Simulation summary

PBEsol+D3(BJ) run on ZnMgO2 [#166], N_O defect, -3% (0001) biaxial strain ({111} of the parent cubic lattice), 1 out of 14 replaced finished: total spin moment per cell = 1 μB, largest local spin magnetic moment μ_spin = 0.424 μB
r2SCAN run on CaAuAs [P63/mmc], neutral As vacancy, 24-atom cell (remark: doubtful: the moment doesn't fit the electron count, so bands are partly filled on this k-mesh) finished: total spin moment per cell = 0.567 μB, largest local spin magnetic moment μ_spin = 0.035 μB
PBE run on In3ScO6 [#146], Pb_In defect (site 3 of 3), 1 out of 12 finished: total spin moment per cell = 0.925 μB, largest local spin magnetic moment μ_spin = 0.194 μB
PBEsol run on IrK4O4 [#87], Vac_O[0] defect, periodic cell with 36 atoms finished: total spin moment per cell = 8 μB, largest local spin magnetic moment μ_spin = 1.014 μB
PBEsol run on SiGe [Cm], neutral Si vacancy (site 3 of 5), 30-atom cell (remark: doubtful) finished: total spin moment per cell = 0.369 μB, largest local spin magnetic moment μ_spin = 0.047 μB
r2SCAN run on indium fluoride (InF3) [#167], Pb_In defect, 1 out of 8 finished: total spin moment per cell = 1 μB, largest local spin magnetic moment μ_spin = 0.351 μB
PBE+U run on Hg6ZnSeTe6 [R3m], P substituting for Te (site 3 of 6), 16.7% P (remark: doubtful) finished: total spin moment per cell = 0.001 μB, largest local spin magnetic moment μ_spin = 0.000 μB
PBE+rVV10L run on Al3GaN4 [#215], Vac_Al[0] defect, periodic cell with 32 atoms finished: total spin moment per cell = 3 μB, largest local spin magnetic moment μ_spin = 0.424 μB
PBE run on ZrSiC2 [#156], As_C defect (site 6 of 6), 1 out of 18 (remark: doubtful: the moment doesn't fit the electron count, so bands are partly filled on this k-mesh) finished: total spin moment per cell = 0.620 μB, largest local spin magnetic moment μ_spin = 0.111 μB
PBEsol run on Hf3N4 [I41/amd], Al substituting for Hf (4-fold site), 1 in 12 finished: total spin moment per cell = 0.929 μB, largest local spin magnetic moment μ_spin = 0.061 μB
PBEsol run on 6H-SiC [P63mc], Sb substituting for Si (site 1 of 3), 16.7% Sb finished: total spin moment per cell = 1 μB, largest local spin magnetic moment μ_spin = 0.749 μB
PBE+D3(BJ) run on AlGaO3 [#155], Vac_Al[0] defect, periodic cell with 40 atoms finished: total spin moment per cell = 2.999 μB, largest local spin magnetic moment μ_spin = 0.429 μB
r2SCAN run on Hf3ZrO8 [Amm2], neutral Hf vacancy (site 2 of 2), 24-atom cell finished: total spin moment per cell = 4 μB, largest local spin magnetic moment μ_spin = 0.729 μB
PBE+D3 run on SiSSe [P3m1], Ga substituting for Si, 1 in 9 (remark: doubtful: the moment doesn't fit the electron count, so bands are partly filled on this k-mesh) finished: total spin moment per cell = 0.777 μB, largest local spin magnetic moment μ_spin = 0.131 μB
PBE+D3(BJ) run on Ga4TeSe2S [#156], S_Ga[0] defect (site 3 of 4), periodic cell with 32 atoms (remark: doubtful: the moment doesn't fit the electron count, so bands are partly filled on this k-mesh) finished: total spin moment per cell = 0.894 μB, largest local spin magnetic moment μ_spin = 0.168 μB
PBE+D3(BJ) run on GeSi5N8 [#6], C_N defect (site 6 of 8), 1 out of 24 finished: total spin moment per cell = 1 μB, largest local spin magnetic moment μ_spin = 0.355 μB
r2SCAN run on In2Ga3AlAs6 [P3m1], Ge substituting for Al, 1 in 4 (remark: doubtful: the moment doesn't fit the electron count, so bands are partly filled on this k-mesh) finished: total spin moment per cell = 0.556 μB, largest local spin magnetic moment μ_spin = 0.081 μB
PBEsol run on Al3Ni2Co [#164], Ga_Al defect (next to 2 Co and 6 Ni), 1 out of 18 (remark: doubtful) finished: total spin moment per cell = 0.563 μB
LDA run on NiBrI [#160], H_i[0] defect, periodic cell with 24 atoms finished: total spin moment per cell = 1.076 μB, largest local spin magnetic moment μ_spin = 1.202 μB
r2SCAN run on Sr6GaN5 [P63/mcm], neutral Sr vacancy, 24-atom cell finished: total spin moment per cell = 2 μB, largest local spin magnetic moment μ_spin = 0.712 μB
RPBE run on PbB2GeO6 [R-3], Zn substituting for B, 1 in 8 finished: total spin moment per cell = 1 μB, largest local spin magnetic moment μ_spin = 0.135 μB
PW91 run on antimony selenide (Sb2Se3), Ge_Sb defect (6-fold site) in a sheet, 12.5% Ge doping (remark: doubtful) finished: total spin moment per cell = 0.332 μB, largest local spin magnetic moment μ_spin = 0.062 μB
r2SCAN run on alpha-CdSO4 [Pmn21], In substituting for Cd, 1 in 4 (remark: doubtful) finished: total spin moment per cell = 0.333 μB, largest local spin magnetic moment μ_spin = 0.084 μB
PBEsol run on GeSi2N4 [Pm], B substituting for Si (site 1 of 4), 1 in 8 (remark: doubtful: the moment doesn't fit the electron count, so bands are partly filled on this k-mesh) finished: total spin moment per cell = 0.749 μB, largest local spin magnetic moment μ_spin = 0.144 μB
r2SCAN run on KO3Cl phase II, Ba_K defect, 1 out of 7 (remark: doubtful) finished: total spin moment per cell = 1 μB
RPBE run on Cd3Se2Te [P63mc], Sb substituting for Cd (next to 4 Se), 1 in 18 (remark: doubtful: the moment doesn't fit the electron count, so bands are partly filled on this k-mesh) finished: total spin moment per cell = 0.777 μB, largest local spin magnetic moment μ_spin = 0.416 μB
PBE run on phenacite-type germanium nitride, C_N defect (site 1 of 2), 1 out of 16 finished: total spin moment per cell = 1 μB, largest local spin magnetic moment μ_spin = 0.379 μB
LDA run on B1 sodium chloride, Vac_Cl[0] defect, periodic cell with 32 atoms finished: total spin moment per cell = 0.976 μB, largest local spin magnetic moment μ_spin = 0.013 μB
PBEsol run on orthorhombic tridymite (silica) [#20], Vac_Si[0] defect, periodic cell with 36 atoms finished: total spin moment per cell = 1.999 μB, largest local spin magnetic moment μ_spin = 0.704 μB
PBE run on Rb2Cs2Cl3Br [#25], Te_Cl defect (next to 4 Br, 2 Cl, 4 Cs and 4 Rb), 8.33% Te doping, +0.8% biaxial strain in the (100) plane ({110} in the parent tetragonal cell) finished: total spin moment per cell = 1 μB
PBEsol run on phase III potassium nitrate, Sr_K defect, 1 out of 7 (remark: doubtful) finished: total spin moment per cell = 0.439 μB, largest local spin magnetic moment μ_spin = 0.057 μB
PBEsol run on schafarzikite-type NiSb2O4, Vac_Ni[0] defect, periodic cell with 28 atoms (remark: not the ground state) finished: total spin moment per cell = 4 μB, largest local spin magnetic moment μ_spin = 1.445 μB